With rev-vdW-DF2, we obtain for SnZnSeTe (P63mc, no. 186) a mean electron mass of 0.09 m_e.